At the r2SCAN meta-GGA level, FeZn6 (Fm-3m) (+3% biaxial strain in the (111) plane, other dimensions held) shows a mean density of states in a window of roughly ±0.2 eV centred on EF of 0.381 states/eV per atom, a spin polarization around the Fermi energy of -12.69 %, a strain-induced change in total energy of 17.11 meV atom⁻¹ and an average in-plane stress (tensile positive) of 5.375 GPa. According to rev-vdW-DF2, Ti2VSSe5 (P3m1, No. 156) (under +1.5% shear between [11-20] and [1-100]) has a mean density of states in a window of roughly ±0.2 eV centred on EF of 0.411 states/eV per atom, a spin polarization around the Fermi energy of 27.21 %, a max. atomic spin moment ms of 1.081 Bohr magnetons, a strain-induced change in total energy of 0.563 meV atom⁻¹ and a τ_shear of 0.612 GPa.